Simulation summary

We ran r²SCAN+U on NaMnCrF6 (space group P321) (at 300 K) and found that its median free path ℓ of the phonons that carry heat is 22 nm, its median group velocity of heat-carrying phonons is 2.3 km/s and its median relaxation time of heat-carrying phonons is 8.7 ps.
When GaGeSb (space group P-3m1) (at 600 K) is calculated with r²SCAN+rVV10, the median free path ℓ of the phonons that carry heat is 95 nm, the median group velocity of heat-carrying phonons is 2.4 km/s and the median relaxation time of heat-carrying phonons is 38 ps.
When α-quartz GeO2 (space group P3_121) (evaluated at temperature T = 600 K) is calculated with r2SCAN meta-GGA, the median free path ℓ of the phonons that carry heat is 14 nm, the median group velocity of heat-carrying phonons is 2.6 km/s and the median relaxation time of heat-carrying phonons is 4.7 ps.
When O6SiSrTe (space group P312) (evaluated at temperature T = 300 K) is calculated with r2SCAN meta-GGA, the median free path ℓ of the phonons that carry heat is 36 nm, the median group velocity of heat-carrying phonons is 3.4 km/s and the median relaxation time of heat-carrying phonons is 12 ps.
When ZrVO4 (space group P2/c) (at 600 K) is calculated with r²SCAN+U, the median free path ℓ of the phonons that carry heat is 9.7 nm, the median group velocity of heat-carrying phonons is 3.9 km/s and the median relaxation time of heat-carrying phonons is 2.1 ps.
We ran r2SCAN meta-GGA on Al5As3S3 (space group Pmm2) (evaluated at temperature T = 300 K) and found that its median free path ℓ of the phonons that carry heat is 210 nm, its median group velocity of heat-carrying phonons is 2.8 km/s and its median relaxation time of heat-carrying phonons is 62 ps.
We ran r²SCAN+rVV10 on B2BaSe4 (space group Cc) (evaluated at temperature T = 300 K) and found that its median free path ℓ of the phonons that carry heat is 10 nm, its median group velocity of heat-carrying phonons is 1.7 km/s and its median relaxation time of heat-carrying phonons is 6.0 ps.
When CsO8P2Sb (space group P-3) (evaluated at temperature T = 600 K) is calculated with r2SCAN meta-GGA, the median free path ℓ of the phonons that carry heat is 3.3 nm, the median group velocity of heat-carrying phonons is 2.4 km/s and the median relaxation time of heat-carrying phonons is 1.7 ps.
We ran r2SCAN meta-GGA on La3O6Pd (space group R-3) (evaluated at temperature T = 600 K) and found that its median free path ℓ of the phonons that carry heat is 29 nm, its median group velocity of heat-carrying phonons is 2.7 km/s and its median relaxation time of heat-carrying phonons is 8.8 ps.
When Mo3Te4 (space group R-3) (evaluated at temperature T = 300 K) is calculated with r2SCAN meta-GGA, the median free path ℓ of the phonons that carry heat is 110 nm, the median group velocity of heat-carrying phonons is 2.2 km/s and the median relaxation time of heat-carrying phonons is 51 ps.
When CsTmZnSe3 (space group Cmcm) (at 600 K) is calculated with r²SCAN+rVV10, the median free path ℓ of the phonons that carry heat is 7.1 nm, the median group velocity of heat-carrying phonons is 1.5 km/s and the median relaxation time of heat-carrying phonons is 4.8 ps.
We ran r²SCAN+rVV10 on AgIn3As2S2 (space group P-4m2) (at 600 K) and found that its median free path ℓ of the phonons that carry heat is 4.0 nm, its median group velocity of heat-carrying phonons is 1.5 km/s and its median relaxation time of heat-carrying phonons is 2.8 ps.
When Ca2O8V3 (space group C2/m) (evaluated at temperature T = 600 K) is calculated with r²SCAN+U, the median free path ℓ of the phonons that carry heat is 14 nm, the median group velocity of heat-carrying phonons is 3.8 km/s and the median relaxation time of heat-carrying phonons is 2.9 ps.
When Al2S4Yb (space group Cccm) (evaluated at temperature T = 600 K) is calculated with r2SCAN meta-GGA, the median free path ℓ of the phonons that carry heat is 4.4 nm, the median group velocity of heat-carrying phonons is 2.5 km/s and the median relaxation time of heat-carrying phonons is 1.5 ps.
When F2INaO2 (space group Cmcm) (evaluated at temperature T = 300 K) is calculated with r2SCAN meta-GGA, the median free path ℓ of the phonons that carry heat is 6.0 nm, the median group velocity of heat-carrying phonons is 2.0 km/s and the median relaxation time of heat-carrying phonons is 2.7 ps.
We ran r2SCAN meta-GGA on Ga7InO12 (space group P-1) (evaluated at temperature T = 300 K) and found that its median free path ℓ of the phonons that carry heat is 100 nm, its median group velocity of heat-carrying phonons is 3.4 km/s and its median relaxation time of heat-carrying phonons is 24 ps.